Computed values

Mo3ReS5Se3 (P3m1, No. 156), +1% axial strain in the [1-100] direction / PBE+D3(BJ) / average transverse strain: -0.206 %
Ga4TeSe3 (P3m1), +1.2% uniaxial strain along [11-20] / PBE+D3(BJ) / average transverse strain: -0.271 %
CdZn2Se3 (P3m1, No. 156), +0.5% axial strain in the [11-20] direction / DFT-r2SCAN / average transverse strain: -0.154 %
MgGeN2 (P3m1, No. 156), +3% axial strain in the [0001] direction / DFT-r2SCAN / average transverse strain: -0.474 %
HgZnSeTe (R3m, No. 160), +1% axial strain in the [11-20] direction / DFT-PBE / average transverse strain: -0.312 %
AlIn (P4/mmm, No. 123), +4.5% axial strain in the [001] direction / DFT-PBE / average transverse strain: -1.786 %
LiTaF3 (P63/mmc, No. 194), -0.8% axial strain in the [1-100] direction / DFT-PBEsol / average transverse strain: 0.372 %
HfZrO4 (P-4m2), +2% uniaxial strain along [110] / DFT-PBE / average transverse strain: -0.366 %
TlBiS2 (R-3m, No. 166), -3.6% axial strain in the [11-20] direction / DFT-PBEsol / average transverse strain: 1.178 %
CrFeO3 (R-3, No. 148), -2.4% axial strain in the [0001] direction / DFT-PBE / average transverse strain: 0.686 %
GaAlSb2 (P3m1, No. 156), +1% axial strain in the [1-100] direction / DFT (LDA) / average transverse strain: -0.237 %
ZrNiCu (P-62m, No. 189), +1.5% axial strain in the [1-100] direction / DFT-PBE / average transverse strain: -0.609 %
Ni2Al (P-3m1, No. 164), +1.5% axial strain in the [11-20] direction / DFT-r2SCAN / average transverse strain: -0.682 %
Ge5Si9 (R3m, No. 160), -0.75% axial strain in the [0001] direction / DFT-PBE / average transverse strain: 0.119 %
Y3InN4 (R-3m, No. 166), -1.6% axial strain in the [0001] direction / DFT-r2SCAN / average transverse strain: 0.342 %
InGaNAs (R3m, No. 160), +2% axial strain in the [0001] direction / DFT-PBE / average transverse strain: -0.425 %